We ran PBEsol on Zr2GeSiO8 (space group I-4) and found that its electron effective mass is 1.60 m_e. When AuInGeSe2S2 (space group C2) is calculated with r²SCAN, the electron effective mass is 0.16 m_e. When LiCaBN2 (space group I-4m2) is calculated with r²SCAN+rVV10, the electron effective mass is 0.53 m_e. When C6H11NO2 (space group Pna2_1) (pressurized to 6 GPa) is calculated with rVV10, the electron effective mass is 1.93 m_e. When Sr12Si3GeO4 (space group Pm) (+3% uniaxial strain along [001]) is calculated with r²SCAN, the electron effective mass is 0.23 m_e. We ran LDA on CuScSe2 (space group P3m1) and found that its electron effective mass is 0.64 m_e. When C6H7NO3 (space group P2_1/m) (pressurized to 6 GPa) is calculated with LDA, the electron effective mass is 2.53 m_e. When ZrPt2Se6 (space group C2/m) ((001)-plane biaxial strain: +2.4%, cell clamped out of plane) is calculated with r²SCAN+D3(BJ), the electron effective mass is 0.67 m_e. We ran HSE06+D3 on thiourea (thiocarbamide) phase VI (pressurized to 4 GPa) and found that its electron effective mass is 1.48 m_e. We ran HSE06 on HgGaAlSe3Te (space group P1) and found that its electron effective mass is 0.16 m_e. We ran PBEsol on calcium selenite (CaSeO3) (space group P2_1/c) ((010) biaxial strain, ε = -0.75%) and found that its electron effective mass is 1.21 m_e. When CI3F3Ge (space group C2/m) is calculated with r²SCAN+D3(BJ)-ATM, the electron effective mass is 1.17 m_e. When SrSn3Ti4O12 (space group Amm2) (pressurized to 4 GPa) is calculated with r²SCAN (remark: doubtful), the electron effective mass is 1.07 m_e. When C7H7ClO4 (space group P-1) is calculated with r²SCAN+D3(BJ) (remark: doubtful), the electron effective mass is 6.72 m_e. When beta-TaNO (space group P2_1/c) (pressurized to 5 GPa) is calculated with r²SCAN, the electron effective mass is 0.85 m_e. When C10H7F2N3O (space group P-1) (pressurized to 1 GPa) is calculated with r²SCAN+D3(BJ) (remark: doubtful), the electron effective mass is 8.91 m_e. When CO2-III (space group Cmce) (at 2 GPa) is calculated with HSE06+D3, the electron effective mass is 0.71 m_e. When ferrocene (C10H10Fe) (space group P2_1/c) (pressurized to 1 GPa) is calculated with HSE06+D3, the electron effective mass is 3.63 m_e. We ran PBEsol on Pb5HgS6 (space group C2/m) ((001) biaxial strain, ε = -0.8%) and found that its electron effective mass is 0.20 m_e. We ran r²SCAN+rVV10 on PtSnSe3 (space group C2/m) (+5.4% shear, axes [100] and [010]) and found that its electron effective mass is 0.33 m_e. We ran SCAN+rVV10 on Rb2TiWN4 (space group I-4) ((001) biaxial strain, ε = -1%) and found that its electron effective mass is 0.56 m_e. When Pb5STe4 (space group R-3m) ((11-20) biaxial strain, ε = +2.25%) is calculated with r²SCAN, the electron effective mass is 0.16 m_e. We ran PBEsol on Ca2NiPtO6 (space group P-3m1) and found that its electron effective mass is 1.10 m_e. When C5OsSe5 (space group C2/c) (fixed C5FeSe5 cell) is calculated with r²SCAN+rVV10, the electron effective mass is 1.84 m_e. We ran r²SCAN+D3(BJ) on C20H17ClN2O4 (space group P1) (pressurized to 4 GPa) (remark: doubtful) and found that its electron effective mass is 4.64 m_e. When KNa2P (space group R3m) is calculated with r²SCAN, the electron effective mass is 0.14 m_e. When TiRhCoGe (space group R3m) (+1.6% biaxial strain in the (0001) plane, other dimensions held) is calculated with PBEsol (remark: doubtful), the electron effective mass is 4.08 m_e. When gallium orthovanadate (GaVO4) (space group Pnc2) (fixed GaNbO4 cell) is calculated with PBEsol (remark: doubtful), the electron effective mass is 1.71 m_e. We ran HSE06 on CsAgS3 (space group C2/c) and found that its electron effective mass is 0.55 m_e. We ran r²SCAN on Y2ZnPtO6 (space group C2/m) (remark: doubtful) and found that its electron effective mass is 1.66 m_e. When 1:2 ordered perovskite barium magnesium tantalum oxide (pressurized to 3 GPa) is calculated with HISS, the electron effective mass is 0.65 m_e. When orthorhombic perovskite barium metatitanate (+3.6% shear, axes [001] and [010]) is calculated with WC, the electron effective mass is 0.75 m_e. Experimentally, unstrained BaTiO3 (P4mm) has an electron mass of 6.5 m_e.